Computed values

| Crystal | Space group | System | Method | Remark | Magnetization M [μB per atom] |
|---|---|---|---|---|---|
| HfCo6Zn5 | - | (010)-oriented film, ≈12-Å-thick layer, film plane {110} in the underlying cubic frame, outermost Zn exchanged for Li | HISS | doubtful | 0.9 |
| beta-Ni2P2O7 | - | (110) slab, 5.0-Å-thick slab | DFT (PBEsol) | not the ground state | 0.4 |
| ScCoPdAl | F-43m | (110) surface, 8.7 Å film | mBEEF | - | 0.3 |
| Tm | - | (001)-oriented film, thickness: approx. 8 Å | r2SCAN meta-GGA | doubtful: the cell isn't fully relaxed | 1.5 |
| K2NiF4-type K2CoF4 | - | (001) slab, 13.0-Å-thick slab | r2SCAN meta-GGA | - | 0.4 |
| orthorhombic VCo5 | Cmmm | (010) slab, 10.5-Å-thick slab | DFT (PBEsol) | doubtful | 0.8 |
| orthorhombic Fe4CoNi3Pt4 | Imm2 | - | GAM | - | 1.5 |
| orthorhombic CrAs2 | Cmc2_1 | (110) slab, 8.8-Å-thick slab | DFT (PBEsol) | doubtful | 0.2 |
| CoAu2AgIn | P3m1 | - | r2SCAN meta-GGA | - | 0.4 |
| layered perovskite K2NiF4 | - | (001) slab, 13.0-Å-thick slab | sX-LDA | not the ground state | 0.3 |
| rhombohedral Co2AgCu | R-3m | - | DFT (PBEsol) | - | 0.8 |
| V4GaGe | P4/mmm | (101) surface, 11.7 Å film | r2SCAN meta-GGA | doubtful | 0.3 |
| hexagonal YFe6Si6 | P6/mmm | (10-11) slab, 11.1-Å-thick slab | DFT (PBEsol) | - | 0.6 |
| trigonal RbNiInCl6 | P312 | (11-20) slab, 12.7-Å-thick slab | DFT (PBEsol) | - | 0.2 |
| Mn4Al3 | - | (001)-oriented film, ≈10-Å-thick layer, film plane {100} in the underlying cubic frame, outermost Al exchanged for In | DFT-LDA | - | 0.0 |
| Fe4PdPtNi10 | P2/m | - | DFT (PBEsol) | - | 1.2 |
| Co6Pd | R-3m | (11-20) surface, 3.8 Å film | r2SCAN meta-GGA | - | 1.8 |
| Ti2Co | - | (001)-oriented film, ≈10-Å-thick layer, film plane {100} in the underlying cubic frame, outermost Ti exchanged for Zr | WC | - | 0.5 |
| monoclinic VSn2PtS7Te | Cm | - | DFT (PBEsol) | - | 0.1 |
| cubic Hf2FeCu | Fm-3m | (110) slab, 4.5-Å-thick slab | DFT (PBEsol) | - | 0.0 |
| monoclinic CoFe2Se4 | C2/m | (010) slab, 5.2-Å-thick slab | DFT (PBEsol) | - | 0.5 |
| CaCu4Zn2 | - | (101)-oriented film, ~8 Å thick, indexed on the ordered crystal's axes, outermost Cu replaced by Mn | DFT (PBEsol) | - | 1.1 |
| triclinic Fe3PtNi4 | P-1 | - | HLE17 | - | 1.4 |
| tetragonal CoPd3Ni4 | I4/mmm | (100) slab, 7.4-Å-thick slab | r2SCAN meta-GGA | - | 0.8 |